Simulation summary

| Crystal | Space group | Method | K$_{0}$ [GPa] |
|---|---|---|---|
| Cu$_{2}$YLaO$_{4}$ | P$\bar{3}$m1 | r²SCAN | 116 |
| Pt$_{7}$HfSi$_{2}$ | I4/mmm | r²SCAN | 238 |